compound & space group & functional & result & expt. \\
\hline
BaSr2Cu3O6 & P4/mmm & r2SCAN+U & ⟨V_Bader⟩(Ba) 22.2 Å3; ⟨V_Bader⟩(Sr) 17.6 Å3; ⟨V_Bader⟩(Cu) 14.6 Å3; ⟨V_Bader⟩(O) 13.2 Å3 & - \\
C10H24AlNO & P-1 & r2SCAN+rVV10 & ⟨V_Bader⟩(N) 10.5 Å3; ⟨V_Bader⟩(H) 6.9 Å3; ⟨V_Bader⟩(Al) 5.0 Å3; ⟨V_Bader⟩(C) 9.6 Å3; ⟨V_Bader⟩(O) 13.5 Å3 & - \\
Cs2CaGeI6 & P4/mmm & r2SCAN+rVV10 & energy above the convex hull 32 meV atom⁻¹; energy of cohesion 3.02 eV/atom; mass density 4.37 g/cc; ΔEf with SOC -1.349 eV/atom & - \\
Zr5PdSb3 & P63/mcm & r²SCAN & Im ε_inter at ħω = 3 eV 12; Im ε_inter at ħω = 5 eV 14 & - \\
LaAu2ZnGe & I-4m2 & r²SCAN & Im ε_inter at ħω = 0.5 eV 35; Im ε_inter at ħω = 0.75 eV 35; Im ε_inter at ħω = 1 eV 32; Im ε_inter at ħω = 1.25 eV 34; Im ε_inter at ħω = 1.5 eV 28; Im ε_inter at ħω = 2 eV 21 & - \\
ordered Ga0.5Al0.5P & I-42d & r2SCAN shifted to the HSE06 gap & n∞ 2.84; electronic dielectric constant 8.05; refractive index n (λ = 589 nm) 3.06; long-wavelength Δn 0.003; optical birefringence at 589 nm 0.005; threshold energy for direct absorption of 1 per micrometer 3.37 eV & - \\
PbCuCoF6 & C2/c & HSE & theoretical band-gap energy 3.39 eV & - \\
CrCoSi & Pnma & HSE & theoretical minimum direct band gap 0.90 eV & - \\
YRh2Al9 & I41/amd & r²SCAN & enthalpy of formation -0.59 eV/atom & - \\
IrGa & P213 & r²SCAN & ⟨V_Bader⟩(Ir) 18.1 Å3; ⟨V_Bader⟩(Ga) 10.6 Å3 & - \\
double perovskite Ba2CaTeO6 & - & r²SCAN & second-order elastic constant C11 229 GPa; second-order elastic constant C12 61.9 GPa; second-order elastic constant C44 64.4 GPa & - \\
ZrVRu2 & Fm-3m & r²SCAN & ħω_p (intraband, unscreened) 3.59 eV; energy of the lowest plasmon mode 10.43 eV; solar absorptance of an opaque sample 40 %; visible transmittance T_vis at a film thickness of 10 nm 12 %; mean imaginary part of the interband dielectric function from 800 to 2500 nm 40 & - \\
Y4CuTeSe2 & P2/m & r2SCAN+rVV10 & K0 72 GPa & - \\
Sc6CrRh5 & Immm & r²SCAN & ⟨V_Bader⟩(Sc) 10.4 Å3; ⟨V_Bader⟩(Cr) 18.5 Å3; ⟨V_Bader⟩(Rh) 24.4 Å3 & - \\
C10H18N2O7 & Pc & r2SCAN+rVV10 & volume 7.6 Å³ per atom & - \\
ScInSnBr6 & P312 & r2SCAN+rVV10 & ΔE(VB1–VB2) 0.96 eV & - \\
ordered SrIn2.5Al1.5 & P-4m2 & r²SCAN & strontium 4d density of states at the Fermi energy per eV per strontium atom 0.15; indium 5s density of states at the Fermi energy per eV per indium atom 0.053; indium 5p density of states at the Fermi energy per eV per indium atom 0.16; aluminum 3p density of states at the Fermi energy per eV per aluminum atom 0.17 & - \\
ordered Mg0.2Cd0.8O & I4/m & r²SCAN & density of states effective mass for electrons 0.18 mₑ; effective density of states at the conduction band edge at 300 K 2e+18 cm⁻³; mh* 1.4 mₑ; hole density-of-states effective mass 6.8 mₑ; effective density of states for holes at T = 300 K 4.4e+20 cm⁻³; ΔE(VB1–VB2) 0.00 eV & - \\
BaC2O4 & P-1 & r²SCAN & second-order elastic constant C11 65.6 GPa; second-order elastic constant C12 45.6 GPa; second-order elastic constant C13 36.0 GPa; second-order elastic constant C22 93.0 GPa; second-order elastic constant C23 56.1 GPa; second-order elastic constant C33 55.2 GPa & - \\
C18H12N2O4 & P-1 & r2SCAN+rVV10 & n(N 2p) per atom summed over filled states 3.4; mean energy of the filled nitrogen 2p states measured from the valence band edge -3.04 eV & - \\
Pt3TeO8 & P63mc & r²SCAN & ⟨V_Bader⟩(Pt) 13.5 Å3; ⟨V_Bader⟩(Te) 14.8 Å3; ⟨V_Bader⟩(O) 12.2 Å3 & - \\
Sc2ZrP3 & Pnma & r²SCAN & position of the reflectivity dip 700 nm; dip reflectivity R_dip 33 % & - \\
ordered Ba0.8Sr0.2Au & P4/mmm & r²SCAN & Bader partial charge averaged over Ba sites 1.23 e; Bader partial charge averaged over Sr sites 1.37 e; Bader partial charge averaged over Au sites -1.25 e & - \\
Ti2Pt9Ge & P4/mmm & r²SCAN & titanium 3d density of states at the Fermi energy per eV per titanium atom 0.15; platinum 5d density of states at the Fermi energy per eV per platinum atom 0.32; germanium 4s density of states at the Fermi energy per eV per germanium atom 0.009; germanium 4p density of states at the Fermi energy per eV per germanium atom 0.25 & - \\
La3Ga4Ge & I4/mcm & r²SCAN & bare plasma frequency ωpl 2.77 eV; RMS Fermi velocity 3.80 ×10⁵ m/s; bulk resistivity × electron mean free path 27.3 ×10⁻¹⁶ Ω m²; plasma frequency along the direction where it is lowest 2.57 eV; highest plasma frequency ωp in any direction 2.86 eV; best-axis ρλ 26.9 ×10⁻¹⁶ Ω m² & - \\
YAuOTe & Cmme & r²SCAN & density of states effective mass for electrons 1.2 mₑ; effective density of states at the conduction band edge at 300 K 3.2e+19 cm⁻³; ΔE to next CB 0.50 eV; mh* 0.39 mₑ; hole density-of-states effective mass 0.49 mₑ; effective density of states for holes at T = 300 K 8.7e+18 cm⁻³ & - \\
YAgAl2 & R-3m & r²SCAN & second-order elastic constant C11 161 GPa; second-order elastic constant C12 53.4 GPa; second-order elastic constant C13 54.1 GPa; second-order elastic constant C33 177 GPa; second-order elastic constant C44 51.0 GPa; second-order elastic constant C14 -6.0 GPa & - \\
PuOs2 & Fd-3m & r²SCAN & mass density 19.2 g/cc & PuOs2 (MgZn2 type, P63/mmc): density 19.2 g/cm³ (X-ray) \\
YMg2Zn9 & R-3m & r²SCAN & Im ε_inter at ħω = 0.5 eV 80; Im ε_inter at ħω = 0.75 eV 60; Im ε_inter at ħω = 1 eV 42; Im ε_inter at ħω = 1.25 eV 41; Im ε_inter at ħω = 1.5 eV 37; Im ε_inter at ħω = 2 eV 33 & - \\
CaGeO3 wollastonite & P-1 & r2SCAN shifted to the HSE06 gap & threshold energy for direct absorption of 1 per micrometer 5.65 eV; theoretical onset–gap separation (E_onset − E_gap) 0.23 eV; threshold energy for direct absorption of 10 per micrometer 6.43 eV; α_dir(589 nm) 0.00 per μm; η_max of an ideal 0.5 μm thick solar cell (direct transitions only) 0.0 % & - \\
LiGdPtSn & F-43m & HSE & theoretical minimum direct band gap 1.47 eV; theoretical band gap including spin-orbit coupling 1.00 eV & - \\
Ba5GeSi2 & I4/mcm & r²SCAN & ⟨V_Bader⟩(Ba) 33.7 Å3; ⟨V_Bader⟩(Ge) 55.6 Å3; ⟨V_Bader⟩(Si) 38.8 Å3 & - \\